Computed values

Crystal  Case  Method  Remark  Quadrupole coupling C_Q of ⁷¹Ga [MHz]
a-InGaZnO₄ (low density, 5.24 g/cc)  Ga atom (bonded to 4 O at 1.82 to 1.90 Å), quenched, defect-free, sample ID 7  HSE06 on r2SCAN geometries  such values missed their lab check; a learned potential made the glass  20.5
non-crystalline In–Ga–Zn oxide with [In]:[Ga]:[Zn] = 1:1:2  Ga atom (bonded to 5 O at 1.85 to 2.14 Å), quenched, defect-free, sample ID 5  r2SCAN with semicore states  such values missed their lab check; a learned potential made the glass  -21.6